Calculated properties

Compound & Space group & Case & Method & Result \\
\hline
perovskite Ti$_3$AlC & - & +2.4% (001) biaxial strain & HSE06 & calculated band gap E$_g$ 0.0 eV \\
Ta$_5$Mo$_2$ & I4/mmm, no. 139 & - & PET-OMAD-S (machine-learned potential) & enthalpy of formation -0.1 eV/atom \\
WC-type NbN & - & shear strain of +3.6% between the [11$\bar{2}$0] and [0001] directions & LDA & lowest zone-centre optic mode frequency (negative when imaginary) 495.2 cm^-1 \\
BaSrGeTe$_5$ & P1, no. 1 & - & PBEsol & average distance from Sr to its 10 nearest neighbors 3.662 Å \\